GGA-PBE predicts that a freestanding sheet of Ti$_2$STe$_2$Se (remark: doubtful: the cell and its end members may not have kept one structure) has a mixing energy relative to isostructural Ti$_2$SSe$_3$ and Ti$_2$STe$_3$ sheets of -4.672 meV per atom.